* In(101) [I4/mmm] on a Sn(101) [I41/amd] substrate: r2SCAN+rVV10 ideal work of separation 1.05 J/m2, minimum distance across the interface d_min 2.96 Å, work function of In minus that of Sn -0.140 eV
* SrTl(110) [Pm-3m] on a ZrO2(110) [Pca21] substrate: r2SCAN+rVV10 (remark: this method failed a lab check: work of separation) ideal work of separation 1.32 J/m2
* SrSn(010) [Cmcm] contact on Li2CN2(100) [I4/mmm], fit 2: r2SCAN+rVV10 with HSE06 band edges (remark: this method failed a lab check: a barrier's change between two metals on one substrate) n-SBH 1.49 eV, p-SBH 3.43 eV
* ZnRh2O4(110) [Fd-3m] deposited on AgBr(110) [Fm-3m], fit 2: r2SCAN+rVV10 with HSE06 band edges valence band offset ΔEv (positive if lower in AgBr) -0.0153 eV, conduction band offset ΔEc (positive if lower in AgBr) 0.975 eV
* MoTeS/BiOBr van der Waals heterostructure: HSE06 with r2SCAN's spin-orbit shift calculated band gap of BiOBr 3.08 eV, calculated band gap of MoTeS 1.49 eV
* TaNi2(112) [I4/mmm] on a KZnF3(100) [Pm-3m] substrate: r2SCAN+rVV10 (remark: this method failed a lab check: work of separation) ideal work of separation 2.42 J/m2
* Na(110) [Im-3m] on an AlWO4(20-1) [C2/m] substrate: r2SCAN+rVV10 (remark: this method failed a lab check: work of separation) ideal work of separation 1.64 J/m2
* YPtSb(100) [F-43m] deposited on BaSnO3(100) [Pm-3m]: r2SCAN+rVV10 with HSE06 band edges valence band offset ΔEv (positive if lower in BaSnO3) 3.34 eV, conduction band offset ΔEc (positive if lower in BaSnO3) 1.40 eV
* Ir4Si5(001) [P21/m] contact on Cu2CdSiTe4(001) [I-42m]: r2SCAN+rVV10 with HSE06 band edges (remark: this method failed a lab check: a barrier's change between two metals on one substrate) n-SBH 0.290 eV, p-SBH 0.850 eV
* PtSe2/Bi2Se3 van der Waals heterostructure: r2SCAN+rVV10 adhesion energy 14.3 meV/Å², interlayer distance 3.38 Å, interfacial dipole step ΔV -0.0236 eV
* CrB-type GaSc: r²SCAN (remark: the magnetic order is undecided) largest local moment 0.10 μ_B, μ_0M_s 0.06 T, absolute value of the spin polarization at EF 24 %, FM stabilisation energy against the most favourable competing order 2 meV per magnetic atom
* MgV2O6(001) [C2/m] deposited on ZnSiN2(100) [Pna21]: r2SCAN+rVV10 with HSE06 band edges valence band offset ΔEv (positive if lower in ZnSiN2) -1.71 eV, conduction band offset ΔEc (positive if lower in ZnSiN2) -2.61 eV